Computed values

Within r²SCAN, SrGeNb₂O₈ in C2/m, no. 12 is found to have a formation energy per atom of -2.7 eV per atom. rhodium nickel aluminum germanide (Rh₂Ni₄AlGe₅) in I4/mmm, no. 139 was studied in GGA-PBEsol, where its formation energy per atom equals -0.3 eV per atom. Pt₃SSe₂Te₃ in P3m1, no. 156 was studied in r²SCAN+rVV10, where its formation energy per atom equals -0.4 eV per atom. Within GGA-PBEsol, BaInSiH in P3m1, no. 156 is found to have a formation energy per atom of -0.4 eV per atom. Within r²SCAN, Ba₂MgN₆C₆O₆ in R3̄, no. 148 is found to have a formation energy per atom of -1.4 eV per atom. ordered Mg₀.₅Cd₀.₅Cu in Fm3̄m, no. 225 was studied in mBEEF, where its formation energy per atom equals -0.1 eV per atom. Within LDA, ordered In₀.₅Al₀.₅P₀.₇₅As₀.₂₅ in R3m, no. 160 is found to have a formation energy per atom of -0.4 eV per atom. Within HSE, zirconium ruthenium aluminum carbide (Zr₄RuAlC₂) in P6̄m2, no. 187 is found to have a formation energy per atom of -0.7 eV per atom.